r²SCAN gives Ag5Zn2Al4 (#12) a 400–700 nm absorption cross section per volume of a sphere in water in the small-particle limit of 9.8 μm²/μm³ and a 700–1350 nm absorption cross section per volume of a sphere in water in the small-particle limit of 3.6 μm²/μm³.
r²SCAN predicts that YNiAl (P-62m) has a 400–700 nm absorption cross section per volume of a sphere in water in the small-particle limit of 15 μm²/μm³ and a 700–1350 nm absorption cross section per volume of a sphere in water in the small-particle limit of 7.0 μm²/μm³.